First-principles data

Compound; Case; Method; Remark; Frenkel–Kontorova width of a shear-type domain wall [nm]
parallel MoSi₂N₄ bilayer sliding from AbBcBbA BcCaCcB to AbBcBbA CaAbAaC stacking; under -4% biaxial strain, stacking listed bottom to top, anions in uppercase; LDA; the same calculation in r2SCAN+rVV10 missed its lab check; 9.55